Q: What does HSE06 give for trigonal TiZrO (space group P3m1)?
A: The bulk modulus is 187 GPa.

Task: estimate the optB88-vdW result for monoclinic RbTlIn$_2$Cl$_4$ (space group P2/m).
Answer: bulk modulus 21 GPa